Simulation summary

| formula | case | method | remark | result |
|---|---|---|---|---|
| Cu-doped Σ19 (116)[1-10] symmetric tilt grain boundary of bcc Mo | sitting substitutionally on Mo positions, solute excess counted as 3.27 solute atoms per nm² | PBEsol + Landauer transport | the same calculation in r2SCAN missed its lab check on pure metals' clean boundaries; may not be converged | ΔRA relative to the clean boundary -0.108 fΩ m²; ASR (area-specific resistance) 0.712 fΩ m²; mean reflection coefficient for electrons 47.6 %; Landauer conductance divided by cross-sectional area 0.6679 ×10¹⁵ S/m² |
| isolated Co adatom on Ir(111) | - | r2SCAN+rVV10 | this method missed its lab check on barriers | adatom migration barrier for hopping in the most favorable direction 0.214 eV |
| aqueous [MoO3(C2H3NO2)]²⁻ ion | trigonal bipyramidal, singlet, ligand bound by 1 O on N and 1 carbonyl O; ligand, in any protonation state: acetohydroxamate | ωB97M-V/SMD//B3LYP-D4 with 12 explicit outer waters | - | total charge on the outer waters from IAO population analysis -0.53 e |
| Hacac* on Ru(10-15) | Hacac: acetylacetone (enol) | rev-vdW-DF2 | this method missed its lab check on binding energies | adsorption Gibbs free energy ΔG_ads(T, p) at T = 200 °C and p = 10 Pa, harmonic approximation -0.97 eV; adsorption Gibbs free energy ΔG_ads(T, p) at T = 300 °C and p = 10 Pa, harmonic approximation -0.68 eV; adsorption Gibbs free energy ΔG_ads(T, p) at T = 400 °C and p = 10 Pa, harmonic approximation -0.39 eV |